First-principles data

We ran DFT-r2SCAN on an O atom (bonded to 2 Ga and 1 Zn; 3.64 Å from the defect) at interstitial H (charge -1; as a hydroxyl; nearest metals Zn at 2.3 Å, Ga at 2.4 Å, Zn at 2.9 Å, Ga at 2.9 Å and Ga at 3.1 Å) in amorphous Ga-Zn-O with Ga:Zn = 2:1 (remark: such values missed their lab check; a learned potential made the glass; metals trap two of the electrons; includes a lasting rearrangement of the glass) and found that its quadrupole coupling C_Q of ¹⁷O is 5.44 MHz and its field-gradient asymmetry η is 0.39. When gaseous Zn(OH)(hfac) (name: (hexafluoroacetylacetonato)(hydroxo)zinc) is calculated with G0W0@ωB97X-D3(BJ)//ωB97X-D3(BJ) (remark: not checked against measurements), the binding energy of occupied level 2 (counted from the highest, with levels of like energy grouped) is 11.1 eV, the binding energy of occupied level 3 (counted from the highest, with levels of like energy grouped) is 11.4 eV, the binding energy of occupied level 4 (counted from the highest, with levels of like energy grouped) is 11.8 eV, the binding energy of occupied level 5 (counted from the highest, with levels of like energy grouped) is 13.1 eV, the binding energy of occupied level 6 (counted from the highest, with levels of like energy grouped) is 14.6 eV and the binding energy of occupied level 7 (counted from the highest, with levels of like energy grouped) is 14.9 eV. We ran r²SCAN+rVV10 on a free-standing (001) film of 6 cation layers cut from antipolar orthorhombic (Pbca) Hf0.5Zr0.5O2 (indexed on a 10.0 × 5.2 × 5.1 Å cell, Hf and Zr in alternate planes, bare, doped with 1 La for Hf and 1 interstitial H per 53 Å² cell, dopants in the outermost cation layer) (remark: not checked against measurements; includes a lasting rearrangement of the host) and found that its mean change on doping in the bond vectors of cation layer 1 (counted from the face near the dopants) is 0.54 Å, its mean change on doping in the bond vectors of cation layer 2 (counted from the face near the dopants) is 0.22 Å, its mean change on doping in the bond vectors of cation layer 3 (counted from the face near the dopants) is 0.05 Å, its mean change on doping in the bond vectors of cation layer 4 (counted from the face near the dopants) is 0.01 Å, its mean change on doping in the bond vectors of cation layer 5 (counted from the face near the dopants) is 0.01 Å and its mean change on doping in the bond vectors of cation layer 6 (counted from the face near the dopants) is 0.00 Å. When a Ga atom (bonded to 4 O at 1.82 to 1.86 Å) (the higher in coupling of 2 such) in a-InGaZnO (In:Ga:Zn = 1:4:1) (quenched, defect-free, sample ID 7) is calculated with HSE06 on r²SCAN geometries (remark: such values missed their lab check; a learned potential made the glass), the quadrupole coupling C_Q of ⁷¹Ga is 9.5 MHz.